First-principles data

Formula & Symmetry & System & Functional & Remark & Isotropic average of the dilute-limit defect resistivity per at.% [μΩ cm per at.%] \\
\hline
Ti$_{5}$Si$_{3}$ (pentatitanium trisilicide) & P6$_{3}$/mcm & C on Si's site near Si on Ti's site, one Ti(4d) atom replaced & LAK + defect scattering theory & not checked against measurements; only the initial slope, as a whole at.% may add far less; probably only metastable against splitting into two defects & 113 \\